First-principles data

rhombohedral Sr2LaRuO6 (No. 148), +3% isotropic strain within the (11-20) plane / LAK / net moment: 0.30 μB per atom
tetragonal Li3La (No. 123) / DFT (r2SCAN) / energy of formation: 0.28 eV per atom
Nb3Mo3Co7 (R3m) / MACE-MPA-0 (machine-learned potential) / shear modulus (Hill average): 80.54 GPa / Young's modulus (Hill average): 214.5 GPa / elastic constant C11: 319.5 GPa / elastic constant C12: 156.5 GPa / elastic constant C13: 149.8 GPa / elastic constant C33: 363.1 GPa
monoclinic Cu2GaAlO4 (No. 7) / SevenNet-0 (machine-learned potential) / volume: 11.9 Å³ per atom
CuAu-ordered Ga2AsSb (No. 115), +1% isotropic strain within the (001) plane / PBE+D3(BJ) / energy relative to the unstrained cell: 1.495 meV/atom / mean in-plane stress, positive in tension: 0.879 GPa
Ba2TiSnO6 (P4/mmm), +1.5% biaxial strain in the (001) plane, other dimensions held / PET-OMat-S (machine-learned potential) / energy relative to the unstrained cell: 6.536 meV/atom / mean in-plane stress, positive in tension: 4.822 GPa
Au5Ag (P2/m) / DFT-PBE / density of states within about 0.2 eV of the Fermi level: 0.268 states/eV per atom
orthorhombic InGaAlSb3 (No. 44), +1% isotropic strain within the (100) plane / DFT-PBE / energy relative to the unstrained cell: 1.521 meV/atom / mean in-plane stress, positive in tension: 0.825 GPa
monoclinic WMo3Te8 (No. 6), [010] axis strained uniaxially by +1% / DFT-PBE / density of states within about 0.4 eV of the Fermi level: 0.349 states/eV per atom
tetragonal scandium orthoaluminate (ScAlO3) (No. 127) / DFT (r2SCAN) / hole mass (harmonic mean over directions): 0.696 m_e / energy relative to the R-3c structure: 137.0 meV/atom
monoclinic lithium metastannate (Li2SnO3) (No. 15) / DFT-PBEsol / theoretical band gap: 2.42 eV
trigonal PtNi3Cu2Al4 (No. 156), +1% isotropic strain within the (10-10) plane / DFT-PBEsol / theoretical band gap: 0.00 eV
monoclinic BaMgF2I2 (No. 8) / DFT-PBE (remark: doubtful) / hole mass (harmonic mean over directions): 1.105 m_e
CrSnF6 (R-3) / DFT (LDA) / theoretical band gap: 0.00 eV
orthorhombic ZrPtSi2 (No. 31), -1.2% isotropic strain within the (001) plane / MACE-MPA-0 (machine-learned potential) / energy relative to the unstrained cell: 3.505 meV/atom / mean in-plane stress, positive in tension: -3.005 GPa
cubic HgTaO3 (No. 221) / SevenNet-0 (machine-learned potential) / energy of formation: -1.91 eV per atom
tetragonal FeAgGe4 (No. 140) / DFT-PBE / volume: 16.8 Å³ per atom
orthorhombic MgPbO2I2 (No. 25) / SevenNet-0 (machine-learned potential) (remark: doubtful: it includes the strain energy of another functional's geometry) / energy of formation: -1.19 eV per atom
hexagonal Ru4GeSi (No. 187), P = 2 GPa / DFT-PBEsol / density of states within about 0.2 eV of the Fermi level: 1.355 states/eV per atom / spin polarisation near the Fermi level: -16.39 %
β-Mg3As2 (P-3m1), +2% biaxial strain in the (10-10) plane, other dimensions held / GW (G0W0@PBE) (remark: doubtful: the k-points may have missed a band edge, or a crossing of bands) / theoretical band gap: 1.30 eV [observed: unstrained Mg3As2 (cubic, Ia-3): band gap = 2.6 eV]
HfZrO4 (P-4m2), -1% biaxial strain in the (001) plane / GW (G0W0@LDA) / theoretical band gap: 6.16 eV
monoclinic Ti4CN3 (No. 12), +2.25% isotropic strain within the (001) plane / DFT (r2SCAN) / longest distance from C to its first shell of neighbours: 2.154 Å / strain normal to the (001) plane: -1.122 %
Sc3Al2N5 (Immm), -0.5% biaxial strain in the (001) plane / PET-OMat-S (machine-learned potential) / energy relative to the unstrained cell: 0.799 meV/atom / mean in-plane stress, positive in tension: -2.459 GPa
monoclinic zirconium titanate (ZrTiO4) (No. 11), P = 5 GPa / PET-OMat-S (machine-learned potential) / volume: 11.0 Å³ per atom